r2SCAN+rVV10 predicts that the reaction BH3(g) → BH2* + H* (dissociative adsorption; BH2 goes to the Ge atom and H to the Sn atom) at neighbouring atoms of two dimers in one row (bare Ge and bare Sn) on bare germanium (001) wafer surface, 2×1 reconstructed (A = 2.56 nm² per surface cell) has a B-Ge distance at the transition state (a bond that the reaction forms) of 2.07 Å, a H-Sn distance at the transition state (a bond that the reaction forms) of 1.80 Å, a B-H distance at the transition state (a bond that the reaction breaks) of 2.09 Å and a lower bound on the transition state's imaginary frequency of 476 cm-1.

r2SCAN+rVV10 gives the reaction BH3(g) → BH2* + H* (dissociative adsorption) at the two atoms of one dimer (bare Ge and bare Ge) on otherwise chlorine-covered germanium (001)-(2×1) surface (A = 2.56 nm² per surface cell) a B-Ge distance at the transition state (a bond that the reaction forms) of 2.05 Å, a H-Ge distance at the transition state (a bond that the reaction forms) of 1.58 Å, a B-H distance at the transition state (a bond that the reaction breaks) of 1.82 Å and a lower bound on the transition state's imaginary frequency of 360 cm-1.

r2SCAN+rVV10 predicts that the reaction BH3(g) → BH2* + H* (dissociative adsorption) at two bonded surface atoms (bare Ge and bare Ge) on H-terminated Si(110) except at the reaction site (A = 1.25 nm² per surface cell) has a B-Ge distance at the transition state (a bond that the reaction forms) of 2.05 Å, a H-Ge distance at the transition state (a bond that the reaction forms) of 1.60 Å, a B-H distance at the transition state (a bond that the reaction breaks) of 1.78 Å and a lower bound on the transition state's imaginary frequency of 429 cm-1.